First-principles data

Q: What does r²SCAN give for the (0 1 0) surface plane of GaInS2 [C2/c] (11.9 Å film)?
A: The ionisation energy is 5.84 eV.

Task: estimate the rVV10 result for a 2D form of NbAuS3 [P2_1/m] (1 layer).
Answer: cleavage energy 0.46 J/m²

Q: What does r2SCAN+D3(BJ)-ATM give for CaRbCO3F [P-6m2]?
A: The formation energy from the elements is -2.64 eV atom⁻¹.

Q: What does r2SCAN+rVV10 give for a neutral S interstitial in Pb4SSe3 [Pmm2] (32-atom cell, from the pure elements)?
A: The energy of formation is 1.24 eV.

Task: estimate the HSE06 result for the (1 0 0) surface plane of Al4GaN2P3 [I-4m2] (3.6 Å film).
Answer: calculated smallest direct gap 2.091 eV

Task: estimate the r²SCAN result for Sc5GeS5 [C2/m].
Answer: a-axis length 11.77 angstrom, unit-cell edge length b 5.259 angstrom, c lattice constant 7.435 angstrom, calculated density 3.480 g/cc, ⟨d_NN⟩ 2.597 angstrom and lattice parameter β (conventional cell) 108.4 °

Q: What does PET-MAD-S 1.6+D3(BJ) (machine-learned potential) give for Sn3Ga2Zn3N8 [P-4]?
A: The bulk modulus K is 158 GPa.

Q: What does LDA give for Pb_In (site 2 of 4) in AlGaIn4Sb6 [Pmm2] (1 in 8)?
A: The density of states N(E) averaged over approximately E_F ± 0.4 eV is 0.455 states/eV per atom.

Q: What does rMS-RPBEl give for MoTaHf2Si2 [Pmc2_1]?
A: The density of states N(E) averaged over approximately E_F ± 0.4 eV is 0.292 states/eV per atom.

Task: estimate the PBEsol result for the (001) surface of Nb11W [Immm] (9.8 Å film).
Answer: specific surface energy 2.63 J/m²

Q: What does PBEsol give for Po [Pm-3m]?
A: The Poisson's ratio ν_H in the Hill approximation is 0.404.

Task: estimate the r²SCAN result for Si_Ga in AlGaSb2 [Pca2_1] (1 in 8).
Answer: a-axis length 7.534 angstrom, unit-cell edge length b 7.545 angstrom, c lattice constant 7.538 angstrom, ⟨d_NN⟩ (dopant site, 4-fold coordination) 2.681 angstrom and per-atom volume change ΔV/V_0 0.097 %